Relaxed structures from a DFT study of P substituting for Al at the coincidence interface of RuAl(110) with Ta-terminated WC-type TaN(0001)

They can include metastable forms and reference structures, such as a clean host or a free molecule. Learned potentials proposed many of the starting structures, and made any amorphous part.

A periodic cell (Al71N60PRu72Ta80), relaxed in r2SCAN with the first 64 atoms held:
284
Lattice="5.9655 8.4365 0 -11.931 8.4365 0 0.6049 -0.4314 24.0188" pbc="T T T"
Ru -0.198 3.877 0.05
Ru 2.674 3.873 0.046
Ru -9.371 7.977 0.029
Ru 2.785 8.096 0.05
Ru 5.657 8.091 0.046
Ru -6.388 12.195 0.029
Ru -3.021 3.96 0.136
Ru -6.536 7.944 0.085
Ru -0.039 8.178 0.136
Ru -3.553 12.163 0.085
Al -7.869 5.762 0.229
Al -4.887 9.981 0.229
Al 1.196 1.733 0.281
Al -4.742 5.963 0.293
Al 4.179 5.951 0.281
Al -1.648 6.105 0.28
Al -1.759 10.181 0.293
Al 1.334 10.323 0.28
Al -1.744 1.773 0.514
Al 1.239 5.992 0.514
Al -7.832 10.123 0.498
Al -4.849 14.341 0.498
N -7.121 5.087 20.329
N -4.138 9.305 20.329
N 0.288 2.91 20.411
N 2.993 4.179 20.408
N -2.124 4.574 20.388
N 0.577 5.854 20.417
N -4.454 6.329 20.361
N -9.497 6.762 20.38
N 3.271 7.128 20.411
N -1.829 7.568 20.38
N -6.803 8.029 20.374
N 5.976 8.397 20.408
N 0.858 8.792 20.388
N -9.223 9.69 20.395
N 3.56 10.072 20.417
N -1.472 10.547 20.361
N -6.514 10.981 20.38
N 1.154 11.786 20.38
N -3.82 12.247 20.374
N -6.24 13.908 20.395
Ta -5.48 4.962 21.841
Ta -7.744 6.663 21.811
Ta -5.074 7.925 21.828
Ta -2.498 9.18 21.841
Ta -4.761 10.881 21.811
Ta -2.091 12.143 21.828
Ta -0.699 1.495 21.908
Ta 2.005 2.802 21.868
Ta -3.192 3.158 21.86
Ta -0.463 4.375 21.855
Ta 2.284 5.713 21.908
Ta -2.798 6.119 21.855
Ta 4.987 7.02 21.868
Ta -0.21 7.376 21.86
Ta -10.173 8.265 21.854
Ta 2.52 8.593 21.855
Ta -7.499 9.578 21.879
Ta 0.185 10.337 21.855
Ta -7.19 12.484 21.854
Ta -4.517 13.796 21.879
Ru -2.602 7.623 24.012
Ru 0.381 11.841 24.012
Al -4.741 3.881 2.29
Ru -6.284 5.933 2.283
Ru -3.244 5.974 2.32
Al -10.754 8.016 2.339
Al -4.78 8.023 2.274
Al -1.758 8.1 2.29
Ru -6.265 10.116 2.337
Ru -3.301 10.151 2.283
Ru -0.261 10.192 2.32
Al -7.774 12.235 2.336
Al -1.794 12.241 2.272
Ru -3.281 14.335 2.336
Ru -0.246 1.737 2.41
Al -1.721 3.862 2.389
Al 1.209 3.878 2.357
Ru -0.29 5.989 2.385
Ru 2.737 5.956 2.41
Al -7.818 8.03 2.366
Al 1.262 8.08 2.389
Al 4.192 8.096 2.357
Ru -9.309 10.162 2.391
Ru 2.693 10.206 2.385
Al -4.835 12.248 2.364
Ru -6.326 14.38 2.391
Al -4.768 5.945 4.431
Ru -9.26 8.043 4.447
Ru -6.259 8.037 4.423
Ru -3.273 8.054 4.414
Al -4.768 10.149 4.449
Al -1.785 10.164 4.434
Ru -6.282 12.259 4.439
Ru -3.273 12.256 4.415
Ru -0.29 12.273 4.414
Al -1.78 1.743 4.511
Al 1.187 1.735 4.535
Ru 2.689 3.839 4.462
Ru -3.271 3.852 4.451
Ru -0.292 3.857 4.479
Al -7.752 5.932 4.45
Al -1.784 5.962 4.503
Al 1.205 5.961 4.512
Al 4.17 5.953 4.539
Ru -0.288 8.07 4.452
Ru 2.691 8.075 4.481
Ru 5.671 8.057 4.461
Al -7.755 10.146 4.465
Al 1.198 10.18 4.503
Al -4.775 14.366 4.462
Al -4.767 3.832 6.549
Al -7.757 8.043 6.537
Al -4.775 8.042 6.536
Al -1.78 8.048 6.547
Al -4.776 12.26 6.499
Al -1.79 12.263 6.528
Ru -0.307 1.741 6.619
Al 1.192 3.843 6.566
Al -1.792 3.851 6.603
Ru -6.264 5.94 6.554
Ru -3.285 5.942 6.588
Ru -0.288 5.957 6.625
Ru 2.678 5.957 6.624
Al -10.726 8.063 6.56
Al 1.19 8.069 6.604
Al 4.172 8.063 6.565
Ru -6.258 10.139 6.566
Ru -3.284 10.147 6.556
Ru -9.231 10.161 6.581
Ru -0.302 10.163 6.591
Ru 2.691 10.177 6.625
Al -7.743 12.277 6.556
Ru -6.245 14.389 6.585
Ru -3.286 14.377 6.562
Al -7.769 5.873 8.616
Al -4.835 5.93 8.644
Al -1.855 10.147 8.648
Al -7.736 10.219 8.635
Ru -6.213 12.263 8.648
Ru -3.339 12.262 8.636
Al 1.252 1.729 8.655
Ru -3.308 3.834 8.742
Ru -0.266 3.865 8.724
Ru 2.683 3.858 8.672
Al -1.797 5.916 8.745
Al 4.237 5.948 8.665
Ru -9.181 8.045 8.734
Ru -6.349 8.044 8.739
Ru -3.279 8.008 8.662
Ru -0.324 8.055 8.745
Ru 2.713 8.082 8.725
Ru 5.665 8.083 8.662
Al -4.782 10.117 8.669
Ru -0.296 12.233 8.674
Al -4.755 14.411 8.683
Al -1.77 1.773 8.76
Al 1.213 5.991 8.764
Al 1.186 10.136 8.75
Al -4.755 8.021 10.543
Al -7.737 12.246 10.548
Al -1.848 12.283 10.522
P -7.761 8.046 10.646
Al -10.806 8.072 10.572
Al -1.769 3.859 10.738
Al 1.215 8.078 10.742
Al -4.758 12.266 10.748
Al -4.894 3.657 10.788
Al 1.333 3.99 10.766
Al -1.894 7.87 10.785
Al 4.293 8.205 10.763
Ru -0.029 1.869 10.92
Ru -3.565 5.824 10.937
Ru 2.942 6.051 10.911
Ru -0.582 10.075 10.929
Ru -0.234 5.943 11.04
Ru -6.413 5.994 10.963
Ru -9.126 10.032 10.962
Ru -6.282 10.111 10.966
Ru -3.4 10.105 10.988
Ru 2.757 10.164 11.04
Ru -6.17 14.362 10.987
Ru -3.268 14.511 10.969
Ta -0.802 1.473 13.21
Ta 1.94 2.685 13.199
Ta -3.095 3.27 13.207
Ta -0.405 4.421 13.202
Ta -5.357 4.988 13.216
Ta 2.185 5.681 13.211
Ta -2.676 6.225 13.212
Ta -7.787 6.615 13.168
Ta 4.906 6.908 13.205
Ta -0.105 7.484 13.209
Ta -5.073 7.894 13.164
Ta -10.261 8.251 13.172
Ta 2.573 8.644 13.204
Ta -2.365 9.193 13.223
Ta -7.544 9.533 13.158
Ta 0.298 10.449 13.203
Ta -4.802 10.802 13.182
Ta -2.135 12.13 13.152
Ta -7.257 12.462 13.161
Ta -4.561 13.779 13.174
N -7.11 5.094 14.638
N -6.826 8.014 14.637
N -9.255 9.664 14.645
N -6.55 10.93 14.631
N -3.853 12.233 14.636
N -6.272 13.883 14.645
N -3.569 15.159 14.64
N 0.267 2.88 14.672
N -4.735 3.398 14.702
N 2.966 4.167 14.651
N -2.065 4.63 14.689
N 0.56 5.869 14.681
N -4.409 6.34 14.658
N 3.246 7.1 14.678
N -1.747 7.612 14.71
N 5.946 8.389 14.655
N 0.917 8.85 14.689
N -4.118 9.302 14.652
N 3.539 10.09 14.681
N -1.431 10.565 14.651
Ta -0.705 1.503 16.097
Ta 1.982 2.774 16.083
Ta -3.07 3.218 16.099
Ta -0.396 4.461 16.098
Ta -5.443 4.929 16.082
Ta 2.278 5.719 16.098
Ta -2.757 6.184 16.095
Ta -7.835 6.611 16.061
Ta 4.963 6.993 16.086
Ta -0.085 7.436 16.1
Ta -5.14 7.882 16.058
Ta -10.243 8.265 16.067
Ta 2.584 8.681 16.099
Ta -2.457 9.147 16.087
Ta -7.546 9.545 16.066
Ta 0.223 10.405 16.091
Ta -4.852 10.827 16.064
Ta -2.16 12.104 16.053
Ta -7.259 12.481 16.063
Ta -4.564 13.764 16.069
N 0.296 2.91 17.539
N -4.761 3.363 17.529
N 2.986 4.184 17.532
N -2.082 4.613 17.536
N -7.14 5.064 17.502
N 0.598 5.867 17.541
N -4.455 6.33 17.515
N -9.534 6.737 17.511
N 3.277 7.129 17.54
N -1.777 7.58 17.531
N -6.838 8.018 17.504
N 5.968 8.404 17.533
N 0.9 8.833 17.536
N -4.157 9.281 17.504
N -9.235 9.677 17.52
N 3.58 10.087 17.541
N -1.473 10.55 17.514
N -6.551 10.955 17.509
N -3.855 12.237 17.505
N -6.254 13.895 17.52
Ta -7.831 6.616 18.939
Ta -5.144 7.881 18.943
Ta -4.848 10.835 18.939
Ta -2.161 12.1 18.942
Ta -0.701 1.506 18.995
Ta 1.992 2.781 18.975
Ta -3.088 3.195 18.976
Ta -0.404 4.46 18.982
Ta -5.451 4.92 18.953
Ta 2.282 5.724 18.995
Ta -2.779 6.162 18.966
Ta 4.975 7 18.976
Ta -0.105 7.413 18.977
Ta -10.228 8.283 18.964
Ta 2.578 8.678 18.982
Ta -2.467 9.138 18.954
Ta -7.534 9.562 18.967
Ta 0.204 10.381 18.965
Ta -7.245 12.501 18.964
Ta -4.551 13.78 18.968

A periodic cell (Al71N60PRu72Ta80), relaxed in r2SCAN with the first 64 atoms held:
284
Lattice="5.9655 8.4365 0 -11.931 8.4365 0 0.6049 -0.4314 24.0188" pbc="T T T"
Ru -0.198 3.877 0.05
Ru 2.674 3.873 0.046
Ru -9.371 7.977 0.029
Ru 2.785 8.096 0.05
Ru 5.657 8.091 0.046
Ru -6.388 12.195 0.029
Ru -3.021 3.96 0.136
Ru -6.536 7.944 0.085
Ru -0.039 8.178 0.136
Ru -3.553 12.163 0.085
Al -7.869 5.762 0.229
Al -4.887 9.981 0.229
Al 1.196 1.733 0.281
Al -4.742 5.963 0.293
Al 4.179 5.951 0.281
Al -1.648 6.105 0.28
Al -1.759 10.181 0.293
Al 1.334 10.323 0.28
Al -1.744 1.773 0.514
Al 1.239 5.992 0.514
Al -7.832 10.123 0.498
Al -4.849 14.341 0.498
N -7.121 5.087 20.329
N -4.138 9.305 20.329
N 0.288 2.91 20.411
N 2.993 4.179 20.408
N -2.124 4.574 20.388
N 0.577 5.854 20.417
N -4.454 6.329 20.361
N -9.497 6.762 20.38
N 3.271 7.128 20.411
N -1.829 7.568 20.38
N -6.803 8.029 20.374
N 5.976 8.397 20.408
N 0.858 8.792 20.388
N -9.223 9.69 20.395
N 3.56 10.072 20.417
N -1.472 10.547 20.361
N -6.514 10.981 20.38
N 1.154 11.786 20.38
N -3.82 12.247 20.374
N -6.24 13.908 20.395
Ta -5.48 4.962 21.841
Ta -7.744 6.663 21.811
Ta -5.074 7.925 21.828
Ta -2.498 9.18 21.841
Ta -4.761 10.881 21.811
Ta -2.091 12.143 21.828
Ta -0.699 1.495 21.908
Ta 2.005 2.802 21.868
Ta -3.192 3.158 21.86
Ta -0.463 4.375 21.855
Ta 2.284 5.713 21.908
Ta -2.798 6.119 21.855
Ta 4.987 7.02 21.868
Ta -0.21 7.376 21.86
Ta -10.173 8.265 21.854
Ta 2.52 8.593 21.855
Ta -7.499 9.578 21.879
Ta 0.185 10.337 21.855
Ta -7.19 12.484 21.854
Ta -4.517 13.796 21.879
Ru -2.602 7.623 24.012
Ru 0.381 11.841 24.012
Al -4.74 3.882 2.291
Ru -6.283 5.932 2.283
Ru -3.244 5.974 2.32
Al -10.756 8.018 2.336
Al -4.779 8.023 2.271
Al -1.757 8.1 2.29
Ru -6.264 10.118 2.337
Ru -3.3 10.152 2.283
Ru -0.262 10.191 2.321
Al -7.771 12.237 2.332
Al -1.796 12.241 2.27
Ru -3.281 14.337 2.337
Ru -0.246 1.738 2.409
Al -1.726 3.862 2.388
Al 1.208 3.879 2.358
Ru -0.29 5.987 2.386
Ru 2.737 5.954 2.41
Al -7.815 8.031 2.36
Al 1.261 8.078 2.395
Al 4.187 8.096 2.355
Ru -9.309 10.164 2.389
Ru 2.691 10.205 2.384
Al -4.835 12.251 2.367
Ru -6.326 14.384 2.392
Al -4.771 5.944 4.435
Ru -6.258 8.04 4.417
Ru -9.256 8.052 4.435
Ru -3.275 8.053 4.412
Al -4.768 10.154 4.447
Al -1.788 10.162 4.434
Ru -6.284 12.267 4.442
Ru -3.271 12.26 4.415
Ru -0.292 12.271 4.412
Al -1.784 1.742 4.504
Al 1.19 1.739 4.535
Ru 2.696 3.837 4.457
Ru -3.274 3.852 4.455
Ru -0.3 3.852 4.477
Al -7.751 5.934 4.45
Al -1.787 5.96 4.504
Al 1.205 5.961 4.515
Al 4.17 5.957 4.543
Ru -0.291 8.066 4.455
Ru 2.692 8.071 4.488
Ru 5.665 8.066 4.457
Al -7.756 10.153 4.463
Al 1.195 10.176 4.5
Al -4.772 14.371 4.466
Al 1.194 3.902 6.519
Al -10.729 8.02 6.503
Al -4.775 8.042 6.529
Al -7.766 8.056 6.507
Al -4.772 12.268 6.492
Al -1.789 12.258 6.531
Al -4.771 3.825 6.551
Al -1.786 3.846 6.612
Ru -6.272 5.931 6.556
Ru -3.287 5.934 6.591
Ru -0.298 5.955 6.634
Ru 2.687 5.956 6.64
Al -1.79 8.046 6.55
Al 1.193 8.064 6.606
Al 4.189 8.076 6.58
Ru -3.288 10.147 6.554
Ru -9.27 10.181 6.629
Ru -6.268 10.156 6.555
Ru -0.305 10.154 6.589
Ru 2.696 10.175 6.612
Al -7.758 12.28 6.567
Ru -6.248 14.396 6.593
Ru -3.272 14.379 6.573
Ru -0.266 1.755 6.653
P 1.222 1.721 8.506
Al -4.843 5.917 8.648
Ru -6.329 8.034 8.629
Ru -9.253 8.168 8.649
Al -1.859 10.135 8.647
Ru -6.215 12.282 8.632
Ru -3.344 12.27 8.627
Ru 2.625 3.741 8.692
Ru -3.301 3.838 8.744
Ru -0.223 3.762 8.736
Al -7.78 5.92 8.677
Al 4.246 5.967 8.665
Ru -3.283 7.997 8.668
Ru -0.319 8.042 8.743
Ru 2.719 8.066 8.728
Ru 5.725 8.188 8.68
Al -4.779 10.118 8.668
Al 1.184 10.132 8.74
Al -7.658 10.192 8.696
Ru -0.3 12.225 8.67
Al -4.746 14.441 8.684
Al -1.852 1.763 8.755
Al -1.78 5.898 8.751
Al 1.208 5.954 8.76
Al -4.843 8.009 10.513
Al -1.863 12.231 10.51
Al -7.716 12.31 10.524
Al -10.702 8.061 10.582
Al -1.757 3.845 10.743
Al -7.744 8.057 10.738
Al 1.212 8.075 10.741
Al -4.76 12.279 10.742
Al -4.89 3.651 10.787
Al 1.342 4.035 10.838
Al -1.909 7.87 10.783
Al 4.317 8.216 10.762
Ru 0.014 1.852 10.865
Ru -3.55 5.834 10.927
Ru 2.933 6.063 10.902
Ru -0.571 10.056 10.928
Ru -6.389 5.862 10.987
Ru -0.239 5.944 11.031
Ru -3.4 10.08 10.987
Ru -9.138 10.196 11.018
Ru -6.261 10.196 10.981
Ru 2.75 10.16 11.04
Ru -6.177 14.411 10.97
Ru -3.287 14.42 10.972
Ta -5.107 7.895 13.15
Ta -2.126 12.115 13.148
Ta -7.262 12.471 13.149
Ta -0.793 1.471 13.181
Ta 1.928 2.691 13.218
Ta -3.091 3.265 13.21
Ta -0.413 4.429 13.208
Ta -5.355 4.973 13.221
Ta 2.186 5.69 13.213
Ta -2.685 6.226 13.207
Ta -7.783 6.588 13.182
Ta 4.91 6.911 13.205
Ta -0.109 7.482 13.208
Ta -10.241 8.254 13.165
Ta 2.575 8.645 13.204
Ta -2.372 9.19 13.22
Ta -7.539 9.562 13.174
Ta 0.3 10.443 13.206
Ta -4.8 10.807 13.182
Ta -4.558 13.781 13.176
N -7.107 5.081 14.648
N -6.832 8.013 14.638
N 5.947 8.389 14.647
N -4.124 9.3 14.648
N -6.548 10.941 14.638
N -3.85 12.234 14.637
N -6.271 13.886 14.645
N -3.565 15.157 14.641
N 0.263 2.884 14.676
N -4.733 3.39 14.708
N 2.966 4.17 14.652
N -2.068 4.63 14.69
N 0.557 5.87 14.682
N -4.414 6.34 14.656
N 3.247 7.101 14.677
N -1.75 7.609 14.709
N 0.916 8.848 14.689
N -9.252 9.668 14.653
N 3.543 10.088 14.673
N -1.43 10.559 14.654
Ta -0.705 1.502 16.09
Ta 1.982 2.776 16.09
Ta -3.069 3.216 16.099
Ta -0.398 4.461 16.1
Ta -5.442 4.926 16.086
Ta 2.278 5.721 16.098
Ta -2.76 6.183 16.093
Ta -7.835 6.609 16.065
Ta 4.965 6.994 16.085
Ta -0.086 7.435 16.1
Ta -5.142 7.882 16.055
Ta -10.242 8.266 16.065
Ta 2.586 8.68 16.098
Ta -2.459 9.145 16.086
Ta -7.545 9.546 16.07
Ta 0.223 10.401 16.093
Ta -4.852 10.828 16.064
Ta -2.159 12.1 16.055
Ta -7.258 12.484 16.062
Ta -4.563 13.764 16.069
N 0.294 2.91 17.54
N 2.987 4.186 17.533
N -2.083 4.613 17.537
N -7.14 5.062 17.504
N 0.598 5.868 17.542
N -4.456 6.33 17.515
N -9.534 6.738 17.511
N 3.278 7.129 17.54
N -1.778 7.579 17.531
N -6.837 8.018 17.506
N 5.968 8.405 17.531
N 0.9 8.831 17.536
N -4.157 9.28 17.504
N -9.236 9.677 17.522
N 3.582 10.086 17.54
N -1.473 10.548 17.514
N -6.551 10.957 17.511
N 1.205 11.797 17.53
N -3.854 12.236 17.505
N -6.253 13.896 17.52
Ta -7.831 6.616 18.94
Ta -5.144 7.881 18.942
Ta -4.848 10.835 18.939
Ta -2.161 12.099 18.942
Ta -0.701 1.506 18.994
Ta 1.992 2.782 18.976
Ta -3.088 3.194 18.976
Ta -0.405 4.46 18.982
Ta -5.45 4.919 18.953
Ta 2.282 5.724 18.996
Ta -2.779 6.162 18.966
Ta 4.975 7 18.975
Ta -0.105 7.413 18.977
Ta -10.228 8.283 18.964
Ta 2.578 8.678 18.981
Ta -2.468 9.137 18.953
Ta -7.534 9.562 18.968
Ta 0.204 10.381 18.966
Ta -7.245 12.502 18.964
Ta -4.551 13.78 18.968

A periodic cell (Al71N60PRu72Ta80), relaxed in r2SCAN with the first 64 atoms held:
284
Lattice="5.9655 8.4365 0 -11.931 8.4365 0 0.6049 -0.4314 24.0188" pbc="T T T"
Ru -0.198 3.877 0.05
Ru 2.674 3.873 0.046
Ru -9.371 7.977 0.029
Ru 2.785 8.096 0.05
Ru 5.657 8.091 0.046
Ru -6.388 12.195 0.029
Ru -3.021 3.96 0.136
Ru -6.536 7.944 0.085
Ru -0.039 8.178 0.136
Ru -3.553 12.163 0.085
Al -7.869 5.762 0.229
Al -4.887 9.981 0.229
Al 1.196 1.733 0.281
Al -4.742 5.963 0.293
Al 4.179 5.951 0.281
Al -1.648 6.105 0.28
Al -1.759 10.181 0.293
Al 1.334 10.323 0.28
Al -1.744 1.773 0.514
Al 1.239 5.992 0.514
Al -7.832 10.123 0.498
Al -4.849 14.341 0.498
N -7.121 5.087 20.329
N -4.138 9.305 20.329
N 0.288 2.91 20.411
N 2.993 4.179 20.408
N -2.124 4.574 20.388
N 0.577 5.854 20.417
N -4.454 6.329 20.361
N -9.497 6.762 20.38
N 3.271 7.128 20.411
N -1.829 7.568 20.38
N -6.803 8.029 20.374
N 5.976 8.397 20.408
N 0.858 8.792 20.388
N -9.223 9.69 20.395
N 3.56 10.072 20.417
N -1.472 10.547 20.361
N -6.514 10.981 20.38
N 1.154 11.786 20.38
N -3.82 12.247 20.374
N -6.24 13.908 20.395
Ta -5.48 4.962 21.841
Ta -7.744 6.663 21.811
Ta -5.074 7.925 21.828
Ta -2.498 9.18 21.841
Ta -4.761 10.881 21.811
Ta -2.091 12.143 21.828
Ta -0.699 1.495 21.908
Ta 2.005 2.802 21.868
Ta -3.192 3.158 21.86
Ta -0.463 4.375 21.855
Ta 2.284 5.713 21.908
Ta -2.798 6.119 21.855
Ta 4.987 7.02 21.868
Ta -0.21 7.376 21.86
Ta -10.173 8.265 21.854
Ta 2.52 8.593 21.855
Ta -7.499 9.578 21.879
Ta 0.185 10.337 21.855
Ta -7.19 12.484 21.854
Ta -4.517 13.796 21.879
Ru -2.602 7.623 24.012
Ru 0.381 11.841 24.012
Al -4.743 3.882 2.286
Ru -6.283 5.936 2.283
Ru -3.244 5.973 2.32
Al -10.752 8.02 2.331
Al -4.775 8.025 2.27
Al -1.757 8.099 2.293
Ru -6.263 10.121 2.337
Ru -3.3 10.153 2.283
Ru -0.262 10.192 2.319
Al -7.774 12.239 2.339
Al -1.792 12.243 2.271
Ru -3.28 14.337 2.337
Ru -0.244 1.741 2.409
Al -1.72 3.863 2.39
Al 1.215 3.882 2.355
Ru -0.288 5.989 2.386
Ru 2.738 5.962 2.411
Al -7.818 8.033 2.364
Al 1.258 8.082 2.388
Al 4.193 8.1 2.357
Ru -9.308 10.166 2.392
Ru 2.694 10.208 2.384
Al -4.835 12.251 2.364
Ru -6.325 14.385 2.392
Ru -3.279 3.848 4.447
Al -4.768 5.945 4.434
Ru -9.263 8.05 4.44
Ru -6.252 8.042 4.411
Ru -3.275 8.053 4.415
Al -4.768 10.155 4.45
Al -1.787 10.161 4.43
Ru -6.278 12.272 4.442
Ru -3.269 12.26 4.412
Ru -0.29 12.275 4.415
Al -1.774 1.749 4.513
Al 1.189 1.745 4.54
Ru 2.69 3.849 4.467
Ru -0.281 3.858 4.476
Al -7.751 5.936 4.451
Al -1.784 5.962 4.506
Al 1.208 5.967 4.519
Al 4.172 5.963 4.541
Ru -0.287 8.068 4.457
Ru 2.688 8.087 4.477
Ru 5.681 8.07 4.457
Al -7.751 10.156 4.461
Al 1.194 10.181 4.496
Al -4.769 14.373 4.465
Al -1.791 3.9 6.542
Al -4.773 8.047 6.53
Al -1.783 8.045 6.55
Al 4.184 8.034 6.517
Al -7.75 8.051 6.49
Al -4.767 12.269 6.493
Al -1.786 12.262 6.531
Al -4.761 3.822 6.559
Al 1.189 3.854 6.582
Ru -6.264 5.928 6.555
Ru -3.292 5.937 6.598
Ru -0.282 5.959 6.641
Ru 2.68 5.977 6.636
Al -10.733 8.085 6.564
Al 1.203 8.079 6.613
Ru -3.283 10.149 6.554
Ru -9.223 10.184 6.575
Ru -6.26 10.161 6.565
Ru -0.299 10.158 6.578
Al -7.742 12.299 6.558
Ru -6.234 14.41 6.594
Ru -3.279 14.38 6.566
Ru -0.335 1.76 6.663
Ru 2.728 10.181 6.658
P -1.811 1.769 8.613
Al -4.828 5.911 8.646
Ru -6.319 8.046 8.624
Ru -9.192 8.054 8.631
Al -1.856 10.142 8.639
Ru -6.207 12.287 8.633
Ru -3.335 12.271 8.626
Al 1.347 1.755 8.679
Ru -0.339 3.738 8.739
Ru 2.687 3.897 8.675
Al -7.761 5.907 8.673
Al -1.795 5.886 8.747
Al 4.252 6.007 8.67
Ru -3.274 8 8.67
Ru -0.317 8.039 8.746
Ru 2.77 8.194 8.732
Ru 5.623 8.221 8.69
Al -4.779 10.125 8.673
Al 1.102 10.133 8.749
Al -7.723 10.208 8.685
Ru -0.289 12.235 8.677
Al -4.757 14.436 8.689
Ru -3.244 3.727 8.75
Al 1.212 5.992 8.765
Al -4.841 8.014 10.51
Al -10.689 8.106 10.526
Al -1.862 12.239 10.514
Al -7.706 12.332 10.529
Al -7.736 8.059 10.743
Al 1.231 8.101 10.734
Al -4.759 12.282 10.742
Al -4.868 3.642 10.783
Al -1.763 3.904 10.805
Al 1.328 3.999 10.766
Al -1.904 7.868 10.783
Al 4.33 8.199 10.826
Ru -0.03 1.861 10.916
Ru -3.545 5.832 10.912
Ru 2.924 6.086 10.9
Ru -0.584 10.062 10.929
Ru -6.378 5.862 10.988
Ru -0.219 5.955 11.028
Ru -3.402 10.081 10.992
Ru -9.132 10.205 10.993
Ru -6.265 10.203 10.98
Ru 2.829 10.178 10.996
Ru -6.163 14.432 10.983
Ru -3.287 14.421 10.977
Ta -5.107 7.892 13.148
Ta -10.245 8.251 13.149
Ta -0.801 1.471 13.205
Ta 1.923 2.691 13.207
Ta -3.092 3.258 13.21
Ta -0.406 4.427 13.215
Ta -5.357 4.966 13.217
Ta 2.186 5.685 13.209
Ta -2.682 6.219 13.203
Ta -7.786 6.586 13.179
Ta 4.907 6.906 13.22
Ta -0.105 7.48 13.203
Ta 2.571 8.647 13.2
Ta -2.374 9.185 13.221
Ta -7.539 9.559 13.178
Ta 0.3 10.439 13.205
Ta -4.802 10.806 13.18
Ta -2.127 12.112 13.15
Ta -7.263 12.47 13.151
Ta -4.557 13.779 13.178
N -7.108 5.078 14.646
N -6.832 8.012 14.637
N -4.125 9.297 14.646
N -9.255 9.666 14.647
N -6.549 10.938 14.638
N -3.85 12.231 14.638
N -3.566 15.156 14.637
N 0.262 2.881 14.679
N -4.737 3.387 14.708
N 2.965 4.167 14.652
N -2.068 4.627 14.69
N 0.559 5.869 14.683
N -4.415 6.337 14.652
N 3.243 7.102 14.678
N -1.752 7.605 14.706
N 5.946 8.386 14.65
N 0.915 8.845 14.689
N 3.539 10.087 14.68
N -1.432 10.556 14.653
N -6.271 13.883 14.65
Ta -0.706 1.5 16.097
Ta 1.981 2.774 16.087
Ta -3.071 3.215 16.1
Ta -0.399 4.46 16.101
Ta -5.443 4.924 16.085
Ta 2.277 5.719 16.098
Ta -2.761 6.181 16.091
Ta -7.835 6.608 16.063
Ta 4.963 6.993 16.089
Ta -0.087 7.433 16.099
Ta -5.143 7.879 16.054
Ta -10.242 8.264 16.062
Ta 2.583 8.679 16.098
Ta -2.46 9.142 16.085
Ta -7.547 9.544 16.069
Ta 0.222 10.399 16.092
Ta -4.853 10.826 16.064
Ta -2.16 12.098 16.054
Ta -7.26 12.482 16.063
Ta -4.564 13.763 16.07
N 0.294 2.909 17.541
N 2.986 4.185 17.532
N -2.084 4.612 17.537
N -7.141 5.06 17.503
N 0.597 5.867 17.542
N -4.456 6.328 17.514
N 3.277 7.128 17.541
N -1.779 7.578 17.529
N -6.838 8.017 17.505
N 5.969 8.403 17.532
N 0.899 8.83 17.536
N -4.158 9.278 17.503
N -9.236 9.676 17.521
N 3.58 10.085 17.541
N -1.474 10.546 17.514
N -6.551 10.955 17.51
N 1.204 11.796 17.53
N -3.855 12.235 17.505
N -6.254 13.894 17.522
N -3.569 15.174 17.51
Ta -7.831 6.616 18.939
Ta -5.144 7.88 18.942
Ta -4.848 10.834 18.939
Ta -2.162 12.099 18.942
Ta -0.701 1.505 18.995
Ta 1.992 2.781 18.976
Ta -3.088 3.194 18.977
Ta -0.405 4.459 18.982
Ta -5.451 4.918 18.953
Ta 2.282 5.723 18.996
Ta -2.779 6.162 18.965
Ta 4.975 6.999 18.976
Ta -0.106 7.412 18.977
Ta -10.228 8.283 18.964
Ta 2.577 8.677 18.982
Ta -2.468 9.137 18.953
Ta -7.534 9.562 18.967
Ta 0.203 10.38 18.966
Ta -7.246 12.501 18.964
Ta -4.551 13.78 18.968
